- CsCl-type CsBr: PBEsol volume 38.3 Å³ per atom
- Ni2GeSe4 (Fd-3m): LDA volume 18.8 Å³ per atom
- cubic CrSn (P2_13): r²SCAN (remark: not the ground state; doubtful) volume 19.6 Å³ per atom
- tetragonal Li2BrI (P4/mmm): PBEsol volume 23.2 Å³ per atom
- tetragonal Pt5Ag (P4/mmm): MACE-MPA-0 (machine-learned potential) volume 16.0 Å³ per atom
- tetragonal FeIr6Cu (P4/mmm), -1.2% uniaxial strain along [110]: PET-OMat-S (machine-learned potential) volume 13.8 Å³ per atom
- tetragonal Pt4Ni4Ga (I4/mmm): MACE-MPA-0 (machine-learned potential) volume 13.4 Å³ per atom
- monoclinic PtCoGa (C2/m): PBEsol volume 13.1 Å³ per atom
- monoclinic La4SiO8 (C2/m): SevenNet-0 (machine-learned potential) volume 16.6 Å³ per atom
- ZrAgSn (P-62m): N12 volume 20.3 Å³ per atom
- monoclinic Pb2ZnHgTe4 (P2/m), at 1.5 GPa: r²SCAN volume 29.3 Å³ per atom
- trigonal ZrP2O6F2 (P-3m1): HSE06+D3 volume 14.0 Å³ per atom
- monoclinic Zr2Ti2Si3GeTe4 (Cc): PET-MAD-S 1.6 (machine-learned potential) (remark: doubtful: it relaxed to a cell whose proportions differ from the given one's by over 8%) volume 22.0 Å³ per atom
- triclinic InAl4AsPSb3 (P1), P1 order with 60% unlike pairs: MS1 volume 27.2 Å³ per atom
- orthorhombic CoReSe4 (Cmmm): PET-OMAD-S (machine-learned potential) volume 19.1 Å³ per atom
- rhombohedral YNiAl4Si2 (R-3m): PBEsol volume 17.8 Å³ per atom